Computed values

| crystal | symmetry | functional | elastic constant (C46) [GPa] |
|---|---|---|---|
| TiV₃O₈ | Cc | r2SCAN+U and HSE06 | 4.6 |